First-principles data

LiTmSn (space group P63mc); r2SCAN; average atomic basin volume of lithium from Bader analysis 3.5 Å³; average atomic basin volume of thulium from Bader analysis 18.8 Å³; average atomic basin volume of tin from Bader analysis 44.4 Å³
Ca10Al3Ti4Ta3Si10O50 (space group P-1); r2SCAN; minimum silicon–oxygen bond distance d_min 1.62 angstrom; minimum aluminum–oxygen bond distance d_min 1.82 angstrom; minimum titanium–oxygen bond distance d_min 1.85 angstrom; minimum tantalum–oxygen bond distance d_min 1.90 angstrom; minimum calcium–oxygen bond distance d_min 2.26 angstrom